Calculated properties

* one Cl atom replacing one O atom in amorphous In-Ga-Zn oxide (In:Ga:Zn atomic ratio 1:2:1): HSE06 (remark: a learned potential made the glass; not checked against measurements; the sites that gave a value needn't be typical) standard deviation over sites of the Fermi level, counted upwards from the conduction band minimum, at which the ion takes two electrons and parts into a neutral O vacancy and a distant ion (charge +1) 0.39 eV
* TaN in Fm-3m, cleavage on the (110) plane, a cut that shares one atomic plane's atoms between the two sides, with N outermost on one side and Ta on the other, reconstructed in a cell of 3.11 × 8.79 Å: r²SCAN (remark: not checked against measurements; in r2SCAN the structure is unstable, or nearly so, even before it's strained; may depend on the slab's thickness; r2SCAN probably overstates the clean faces' magnetism; the clean faces are a reconstruction, which may need heat to form; the slab may have begun to change phase, so it may depend on the thickness; the slab has begun to turn into another phase) relaxed work of separation W_sep for the lowest-energy structure found with r2SCAN (both surfaces combined) 1.915 J/m²
* clean Mo(110), gain peak (mostly the antisymmetric deformation of CH3 bonded to three Mo) in the infrared difference spectrum (after less before, reacting groups only, field normal to the surface, 20 cm-1 line width) of the step NMe2* → NMe* + CH3* (earlier: NMe2 is adsorbed alone), slab model with a cell area of 1.1 nm²: r²SCAN+rVV10 (remark: not checked against measurements; the product may have lower forms) IR band strength gained per cell, quoted for a single line with the same peak height 3.3 km/mol
* gaseous GaH2(hmds), name: (bis(trimethylsilyl)amido)dihydridogallium: G0W0@ωB97X-D3(BJ)//ωB97X-D3(BJ) (remark: not checked against measurements) negative of the energy of occupied level 2 relative to vacuum, counted from the highest, degenerate levels grouped 10.3 eV, negative of the energy of occupied level 3 relative to vacuum, counted from the highest, degenerate levels grouped 10.7 eV, negative of the energy of occupied level 4 relative to vacuum, counted from the highest, degenerate levels grouped 10.8 eV, negative of the energy of occupied level 5 relative to vacuum, counted from the highest, degenerate levels grouped 11.5 eV, negative of the energy of occupied level 6 relative to vacuum, counted from the highest, degenerate levels grouped 11.9 eV, negative of the energy of occupied level 7 relative to vacuum, counted from the highest, degenerate levels grouped 11.9 eV
* second transition state in the aqueous cleavage of the In-O bond of In(OH)2(H2O)-OGa(OH)2(H2O) (a cluster model of an oxide of In, Ga, Zn or Sn, such as IGZO or ITO) by oxalic acid, 3 further explicit waters, etchant at 1 mol/L, a path on which the metal first binds the new group; at this point: In-O forms: ωB97M-V/SMD//B3LYP-D4 In-O WBO (bond to leaving group) 0.36, IAO atomic charge at the In centre 1.63 e, intrinsic atomic orbital (IAO) charge of the departing oxygen -0.85 e, Wiberg bond index of the forming In–O bond 0.04
* p(2×2)-O on Ru(0001) at a quarter monolayer in hcp hollows, gain peak (mostly the C-H stretch of CH3 bonded to N; the 2nd highest in wavenumber of 3 such) in the infrared difference spectrum (after less before, reacting groups only, field normal to the surface, 20 cm-1 line width) of the step Ti(NMe2)4 → Ti(NMe2)3* + NMe2*, slab model with a cell area of 1.0 nm²: r²SCAN+rVV10 (remark: such values missed their lab check in r2SCAN+rVV10; the product may have lower forms) ν̃_harm 2756 cm⁻¹
* monoclinic (P21/c) Hf0.75Zr0.25O2 with Ti on 6.25% of the cation sites, stress-free, one quasi-random Hf23Zr7Ti2O64 cell: PBEsol (remark: not checked against measurements) energy referenced to the polar Pca21 structure -63.0 meV per formula unit
* gallium zinc oxide (amorphous, 1 Ga per 5 Zn), O atom (bonded to 4 Zn; 3.20 Å from the defect) at an O vacancy (charge +2; the missing O was bonded to 1 Ga and 3 Zn; nearest metals Zn at 2.0 Å, Zn at 2.4 Å, Zn at 2.6 Å, Ga at 2.6 Å and Zn at 3.0 Å): LAK on r²SCAN geometries (remark: such values missed their lab check; a learned potential made the glass) ¹⁷O QCC (C_Q) 2.26 MHz
* gas-phase insertion reaction of GeH2 with SiH2I2 giving GeH3SiHI2: ωB97M-V//ωB97X-D3(BJ) (remark: this method missed its lab check on activation energies; part of the path wasn't followed, so the barrier may be higher) activation enthalpy ΔH‡ at 298 K relative to separated reactants (singlet pathway) -25.7 kJ/mol
* nitrided SiO2 on the polar faces of 4H-SiC, C atom (bonded to 4 Si at 1.81 to 1.90 Å; 2.6 Å from the defect's centre; 4.0 Å into the 4H-SiC from the interface at the Si face (0001) of 4H-SiC) at interstitial H (charge +1; 2.0 Å into the 4H-SiC from the interface at the Si face (0001) of 4H-SiC) in a stack: PBEsol ΔSCF on HSE06 geometries (remark: atoms' shifts narrowly missed their lab check; one small model of the interface) shift in the carbon 1s core-electron binding energy from its mean inside the pristine 4H-SiC 0.44 eV, carbon 1s chemical shift excluding final-state screening, referred to the average photoemission line inside the defect-free SiC (4H polytype) 0.46 eV, C 1s binding energy shift due to final-state effects, relative to the average inside the 4H-SiC with the defect absent -0.02 eV
* bare NiAl (110) substrate, N atom (in a molecule with no bond to the surface; bonded to 2 C and Ta; N-C 1.44 to 1.45 Å, N-Ta 2.04 Å; one of 4 alike) of intact adsorbed Ta(NMe2)5, surface coverage 1.08 nm⁻²: RPBE ΔSCF on r²SCAN+rVV10 geometries (remark: not checked against measurements; the hole is probably overscreened in this small cell) core-level N 1s binding-energy shift (relative to N bonded to 2 C and Ta in gaseous Ta(NMe2)5, a mean over 4 such atoms, after adding the adsorbate-free surface's work function) -0.47 eV
* hexagonal GeO2, (N_O–Y_Ge) defect complex, charge 0, spin 1, about C1 symmetry, nucleus: O with 2 Ge at 1.75 Å, 3.17 Å from the atom with the most spin: DD-PBE0 on HSE06 geometries isotropic part of the ¹⁷O hyperfine tensor -3.05 MHz, electron–nuclear dipolar coupling constant T for ¹⁷O (A∥ = A_iso + 2T) -0.85 MHz, ¹⁷O quadrupole coupling constant -7.51 MHz, site spin magnetisation (Voronoi-cell integration) 0.009 electrons
* the reactant complex of the gas-phase ligand exchange TaH2F3 + SiH4 → TaH3F2 + SiH3F, singlet: ωB97X-D3(BJ) Ta-F internuclear distance for the bond broken in going from reactants to products 1.88 Å, Mayer bond index of the Ta-F bond that the reaction cleaves 1.06, Si-H internuclear distance for the bond broken in going from reactants to products 1.54 Å, Mayer bond index of the Si-H bond that the reaction cleaves 0.65, tantalum–hydrogen distance for the bond that the reaction forms 2.02 Å, Mayer bond order (MBO) of the Ta–H bond created during the reaction 0.27
* A-type La2O3, Si_La, net magnetization 1 μB (q = 0), 0 μB (q = -1), metastable geometry for q = -1: r²SCAN (remark: one charge is never the lowest (negative U); depends on the cell's size; from an extrapolated curve; such values missed their lab check) Franck–Condon relaxation energy in charge state -1 after a vertical transition from charge state 0 0.58 eV, HR factor, q = -1, starting at the q = 0 geometry 18
* near-interface trivalent silicon (two Si back bonds, one O back bond), HfO2 on Si(001), 0.6 Å into the Si from interface 2, the lower (001) face of Si against HfO2, total charge 0, reaction: Si• + H2O → Si-OH + H: r²SCAN (remark: one path at one site in one model; the released atom ends up bonded, not free; not checked against measurements) FS energy referenced to the separated reactants, neutral dangling bond and gas-phase H2O -0.92 eV
* Cu in Fm-3m, cleavage through a sheet of Ge on Cu sites in the (100) plane, 3.92 Ge per nm² or 1 per 4 primitive cells of the plane, neutral cell, cut between atomic planes 1.79 Å apart: PBEsol on rescaled r²SCAN geometries (remark: not checked against measurements) Griffith work of fracture after relaxation (both fracture surfaces together) 3.20 J/m²